First-principles data

formula	symmetry	theory	mean distance from Si to its 4 nearest neighbours [Å]
Si$_3$GeN$_4$O$_2$	P1	DFT (PBE)	1.715